Simulation summary

## Pt [Fm-3m], interstitial I, under 1 bar each of HI and H2, if no compound forms
PBEsol on rescaled r2SCAN geometries results
remark: not checked against measurements; run without spin, though r2SCAN would give the crystal moments; the small cell strains the interstitial, raising its energy
log₁₀ ceq (dissolved I atoms per host atom, T = 100 °C): -109.5
log₁₀ ceq (dissolved I atoms per host atom, T = 400 °C): -62.8
log₁₀ ceq (dissolved I atoms per host atom, T = 800 °C): -41.1